Compound	Symmetry	System	Functional	Remark	Result
protonolysis reaction In(CH3)3(g) + HBr(g) → In(CH3)2Br(g) + CH4(g)	-	-	ωB97M-V//ωB97X-D3(BJ)	-	transmission coefficient κ (Eckart tunneling, highest TS, 100 °C) 1.3; transmission coefficient κ (Eckart tunneling, highest TS, 200 °C) 1.2; transmission coefficient κ (Eckart tunneling, highest TS, 300 °C) 1.1; transmission coefficient κ (Eckart tunneling, highest TS, 400 °C) 1.1
Sc,V-codoped polar orthorhombic HfO2 (Pca2₁) with 9.38% Sc and 9.38% V on the cation sites	-	fully relaxed, single Hf26Sc3V3O64 SQS	r²SCAN+rVV10	not checked against measurements	a-axis lattice parameter 5.253 angstrom; b-axis lattice parameter 4.986 angstrom; c-axis lattice constant 5.031 angstrom
amorphous In-Ga-Zn oxide (In:Ga:Zn = 2:3:1)	-	Ga atom (bonded to 4 O at 1.82 to 1.90 Å), defect-free, quenched sample 3	r²SCAN	such values missed their lab check; a learned potential made the glass; the sign means little, as η is near 1	quadrupole interaction constant C_Q of the ⁷¹Ga nucleus 12.7 MHz; asymmetry parameter η of the electric field gradient tensor 0.98
2H-AlN	-	Ti_{Al}–Hf_{Al} complex, charge +1, spin 1/2, about Cs symmetry, nucleus: Ti with 4 N at 1.94 to 2.08 Å, part of the defect and with the most spin	r²SCAN on HSE06 geometries	not checked against measurements	⁴⁷Ti quadrupolar coupling constant -27.7 MHz
Cu	Fm-3m	cleavage through a sheet of Al on Cu sites in the (100) plane, 3.92 Al per nm² or 1 per 4 primitive cells of the plane, neutral cell, cut between atomic planes 1.79 Å apart	r²SCAN	-	energy per unit area to pull the two half-crystals rigidly apart by 0.25 Å 0.266 J m-2; energy per unit area to pull the two half-crystals rigidly apart by 0.45 Å 0.679 J m-2; energy per unit area to pull the two half-crystals rigidly apart by 0.56 Å 0.934 J m-2; energy per unit area to pull the two half-crystals rigidly apart by 0.65 Å 1.143 J m-2; energy per unit area to pull the two half-crystals rigidly apart by 0.9 Å 1.690 J m-2; energy per unit area to pull the two half-crystals rigidly apart by 1.4 Å 2.501 J m-2
AuAl2	Fm-3m	fluorite structure, (111)[11-2] shear, other stress components relaxed	r²SCAN	-	strain perpendicular to the slip plane at a shear strain of 1.4% 0.0 %; strain perpendicular to the slip plane at a shear strain of 3.5% -0.1 %; strain perpendicular to the slip plane at a shear strain of 7% -0.5 %; strain perpendicular to the slip plane at a shear strain of 10.5% -0.9 %; strain perpendicular to the slip plane at a shear strain of 14% -1.4 %; strain perpendicular to the slip plane at a shear strain of 17.5% -1.8 %
alpha-quartz SiO2	-	Li_{i}–Ga_{Si} complex, charge +1, spin 1/2, about C1 symmetry, nucleus: Si with 4 O at 1.60 to 1.64 Å, 3.8 Å from the atom with the most spin	DD-PBE0 on HSE06 geometries	HSE06, which gave the structure, may spread the hole too far; the isotropic part lacks core polarization	²⁹Si isotropic hyperfine coupling constant 1.88 MHz; silicon-29 dipolar hyperfine coupling constant (A∥ − A_iso)/2 -0.37 MHz
Ru(0001)-p(2×2)-O (θ = 1/4, hcp sites)	-	I atom (bonded to Si) of intact adsorbed SiI4, adsorption density 0.99 nm⁻²	r²SCAN ΔSCF on r²SCAN+rVV10 geometries	not checked against measurements; at best metastable, as a reacted form is lower	I 3d5/2 BE shift, initial-state part (adsorbate-free surface WF added, reference: I bonded to Si in gas-phase SiI4) 0.28 eV
clean (10-10) surface of GaN	-	W atom (bonded to 6 C, and to Ga of the surface) of intact adsorbed W(CO)6, adsorption density 1.01 nm⁻²	r²SCAN ΔSCF on r²SCAN+rVV10 geometries	its lab check passed, but had no case like this; its calibration, in a metal, may not carry over; at best metastable, as a reacted form is lower; less sure for a transition metal in a compound	W 4f7/2 binding energy (referenced to the vacuum level of the adsorbate-free surface, calibrated to one measured line) 37.22 eV
β-Si3N4(0001) surface with 6.0 NH2 and 6.0 NH groups per nm²	-	etch step (*N)2(*NH)SiF + HF(g) + H2O(g) → (*N)2SiF2···*NH2 + H2O(g) (HF adding across the Si-N back bond (to *NH), with H2O as the proton's relay), surface unit cell of 1.50 nm²	ωB97M-V//r²SCAN+rVV10 with a CCSD(T) cluster correction	r2SCAN+rVV10 missed its lab check on barriers; a lower path may exist	E_a from the adsorbed state 1.69 eV; transition-state energy vs. reactants at infinite separation 0.49 eV; reverse barrier from an intermediate 0.96 eV; overall activation energy with desorption included, taken as the largest climb from any state to a later one 1.69 eV
indium gallium oxide (amorphous, 1 In per 1 Ga)	-	In atom (bonded to 6 O at 2.03 to 2.60 Å), quenched sample no. 5, free of defects	r²SCAN	such values missed their lab check, which had only other elements; a learned potential made the glass	C_Q(¹¹⁵In) 274 MHz; asymmetry parameter η of the electric field gradient tensor 0.79
periodic (111) heterostructure of alternating BaTiO3 and BaZrO3 perovskite layers	-	2 and 2 cation planes in turn, stress-free, space group Cm, pseudocubic axes a ≤ b ≤ c	r²SCAN+rVV10	not checked against measurements; functionals disagree on whether it's polar	mean Ti polar displacement along the a axis 0.033 angstrom; mean Ti polar displacement along the b axis 0.033 angstrom; mean polar displacement Δ_Ti along c 0.061 angstrom
BN	F-43m	V_{B}–C_{N} complex, charge -1, spin 1/2, about Cs symmetry, nucleus: B with 4 N at 1.50 to 1.58 Å, 1.5 Å from the atom with the most spin, mean of 2 alike	r²SCAN on HSE06 geometries	-	¹¹B nuclear quadrupole coupling eQV_zz/h -0.69 MHz; atomic spin population (Voronoi partitioning) -0.007 electrons
4H-SiC	P63mc	Ga on Si's site next to a vacancy of C, 4H polytype, charge -1, on the C site with 4 Si at 1.89 Å and the Si site with 4 C at 1.89 to 1.90 Å	r²SCAN	such values missed their lab check; the frozen core may make Si's shifts 10 to 20% too large	Si 2p XPS binding energy shift from the pristine host (initial-state approximation, one atom 2.2 Å away from the defect center) -0.66 eV; Si 2p XPS binding energy shift from the pristine host (initial-state approximation, one atom 2.3 Å away from the defect center) -0.10 eV; Si 2p XPS binding energy shift from the pristine host (initial-state approximation, one atom 2.4 Å away from the defect center) -0.27 eV; Si 2p XPS binding energy shift from the pristine host (initial-state approximation, one atom 2.9 Å away from the defect center) -0.53 eV; initial-state ΔE_B(Si 2p), defective minus perfect crystal, for a single atom 3.2 Å from the defect centre (lower signed value of 2 site types there) -0.53 eV; initial-state chemical shift of the silicon 2p binding energy, referenced to the perfect lattice, for the atom with the higher value of 2 distinct kinds lying 3.2 Å from the centre of the defect -0.46 eV
ordered Ga0.875Al0.125As	F-43m	H_{i}, ordered alloy	DD-RSH-CAM	-	distance between H and its nearest neighbor As in the +1 charge state 1.53 angstrom; distance between H and its nearest neighbor Al in the -1 charge state 1.72 angstrom
amorphous multicomponent oxide with In, Ga and Zn cations in a mole ratio of 2:1:2	-	Zn atom (bonded to 4 O; 3.97 Å from the defect) at an O vacancy (charge +2; the missing O was bonded to 1 In, 1 Ga and 1 Zn; nearest metals Zn at 2.7 Å, Zn at 2.7 Å, Ga at 2.8 Å, In at 3.1 Å and Ga at 3.6 Å)	LAK on r²SCAN geometries	such values missed their lab check; a learned potential made the glass; includes a lasting rearrangement of the glass	⁶⁷Zn C_Q -13.8 MHz
combined attack of H3PO4 and H3O⁺ on a Si(OH)3-OSiH3 cluster representing SiO2 with Si–O bond rupture in aqueous medium	-	associative mechanism, 3 additional explicit waters, preformed etchant complex at 1 mol/L	LC-ωPBE-D3(BJ)/SMD//B3LYP-D4	this method missed its lab check	relative Gibbs energy of the post-reaction complex (25 °C, separated reactants as zero) 36.3 kJ mol⁻¹
reaction Mo(CH2CHCH2)Cp(CO)2* + O* → Mo(CH2CHCH2)Cp(CO)* + CO2* on Mo(111)	-	-	r²SCAN+rVV10//rev-vdW-DF2	the same calculation in rev-vdW-DF2 missed its lab check; the barrier may be far too high, as the path may not begin at the reactant's lowest pose; only an estimate, as no saddle converged	activation energy E_a (reference: reactants adsorbed separately) 2.06 eV
wet-etch reaction in which NH3 in water breaks the Si-Si bond of silicon modeled as a Si(SiH3)2(OH)-SiH3 cluster	-	3 extra explicit H2O, [etchant] = 1 M, associative pathway	LC-ωPBE-D3(BJ)/SMD//B3LYP-D4	this method missed its lab check; rough, as its top isn't a saddle	effective activation Gibbs energy at 25 °C (maximum rise above the lowest preceding minimum, reactants included) 130.1 kJ mol⁻¹; log10 of the reaction rate per bond in 1/s from the Eyring equation at 25 °C with 1 M etchant -10.0
As in place of one Si atom 1.9 Å below the Co/Si-terminated CoSi2(110) surface	-	-	BEEF-vdW on rescaled rev-vdW-DF2 geometries	the same calculation in rev-vdW-DF2 missed its lab check on pure metals	E_form(As_Si) with respect to AsH3(g) − 3/2 H2(g) and solid Si 0.13 eV; impurity segregation energy, E(this site) − E(same site type 3.8 Å deep) 0.00 eV
gallium zinc oxide (amorphous, 2 Ga per 1 Zn)	-	24 Zn atoms, quenched sample no. 5, free of defects	HSE06 on r²SCAN geometries	such values missed their lab check; a learned potential made the glass	⁶⁷Zn C_Q magnitude averaged over all sites 24.0 MHz; mean abs(C_Q) of ⁶⁷Zn (20 sites, Zn–O CN = 4) 24.1 MHz; mean abs(C_Q) of ⁶⁷Zn (3 sites, Zn–O CN = 5) 23.8 MHz
SnO2 (P42/mnm) with Br on 1.04% of the O sites (5.7×10²⁰ cm⁻³)	-	periodic array of neutral dopants, at the undoped r2SCAN lattice, site symmetry mm2, no spin-orbit coupling	LAK on r²SCAN geometries	the same calculation in HSE06 missed its lab check; another form is close in energy, and other methods may prefer it	conductivity effective mass along c (pristine host, rigid-band model, same electron density) 0.309 mₑ; in-plane (⊥ c) electron optical mass for the rigid-band host at equal carrier concentration 0.376 mₑ
α-AlF3(01-12) at its sixfold site	-	reaction Al(SCH3)3* → Al vacancy + Al(SCH3)3(g) at a top Al atom (originally bonded to 6 F), 1.92 nm² cell	RPBE//r²SCAN+rVV10	not checked against measurements; a state may be metastable	etch product desorption energy 1.45 eV
interstitial H near the interface of Si3N4 on the polar faces of Al0.25Ga0.75N	-	0.1 Å deep in a-Si3N4 from interface 2 with the (000-1) N face of Al0.25Ga0.75N, coordination 1 N (q = +1), 1 Si (q = -1)	TASK	one site in one model; includes a wider rearrangement of the stack; its depth differs with its charge; the same calculation in HSE06 missed its lab check	thermodynamic charge-state transition energy (+1/-1) from the valence band top of Al0.25Ga0.75N 3.22 eV